{"formula": "boundary diffusion of Au in fcc Cu along the Σ11 (113)[1-10] symmetric tilt boundary", "xc": "DFT (PBEsol)", "remark": "the same calculation in r2SCAN missed its lab check", "Au_Cu–V_Cu pair migration barrier along [1-10] [eV]": 0.52, "Au_Cu–V_Cu pair migration barrier along [33-2] [eV]": 1.04}